Calculated properties

GGA-PBEsol run on amorphous SiO2 with 4.1 OH per nm², band of the bend of CH bonded to two C and Hf (the 6th highest in wavenumber of 6 such; 3 modes per cell) at the reacting site before the step O-H* + (O)2Hf(C5H5)(NMe2)* → (O)3Hf(C5H5)* + HNMe2 (earlier: HfCp(NMe2)3 binds at O-H and loses NMe2 as HNMe2, then the grafted group loses NMe2 as HNMe2 to another O-H), 1.5 nm² cell (remark: not checked against measurements; one small patch, and a learned potential made the glass; rough, from few k-points) finished: infrared intensity (per cell, summed over both in-plane directions) = 7.2 km/mol
rev-vdW-DF2 run on β-Si3N4(0001) with 6.0 NH2 and 6.0 NH per nm², band of the N-H stretch of weakly hydrogen-bonded NH bonded to Hf and Si (one mode per cell) at the reacting site before the step N-Hf(NH2)(NMe2)2* + NH3 → N-Hf(NH2)2(NMe2)* + HNMe2 (earlier: Hf(NMe2)4 binds at N-H and loses NMe2 as HNMe2, then NH3 replaces the grafted group's NMe2 with NH2, releasing HNMe2), 1.5 nm² cell (remark: not checked against measurements) finished: infrared intensity (per cell, field normal to the surface) = 3.6 km/mol
r²SCAN+rVV10 run on adsorbate-free Si(001)-(2x1), band of the Ge-H stretch of GeH bonded to three Si (one mode per cell) at the reacting site after the step SiH2Cl2(g) → SiHCl2* + H* (at neighbouring atoms of two dimers in one row (bare Ge and bare Ge)), 2.4 nm² cell (remark: not checked against measurements; the product may have lower forms) finished: infrared intensity (per cell, field normal to the surface) = 15 km/mol
rev-vdW-DF2 run on a-InGaZnO4 terminated by OH at an areal density of 6.9 nm⁻², band of the bend of OH bonded to Ga (the lower in wavenumber of 2 such; one mode per cell) at the reacting site before the step O-HfCl3* + H2O → O-HfCl2(OH)* + HCl (earlier: HfCl4 binds at O-H and loses Cl as HCl), 1.2 nm² cell (remark: not checked against measurements; one small patch, and a learned potential made the glass; other bonds also changed, which the equation doesn't show) finished: infrared intensity (per cell, field normal to the surface) = 12 km/mol
GGA-PBEsol run on amorphous Al2O3 with 7.2 OH per nm², band of the O-H stretch of OH bonded to two Al (the higher in wavenumber of 2 such; one mode per cell), 1.1 nm² cell (remark: not checked against measurements; one small patch, and a learned potential made the glass) finished: infrared intensity (per cell, field normal to the surface) = 31 km/mol